Simulation summary

Formula & Symmetry & Case & Theory & Surface energy [J/m2] \\
\hline
InSn3Se4 & P4/mmm & (110) surface, 14.8 Å film & GGA-PBEsol & 0.3 \\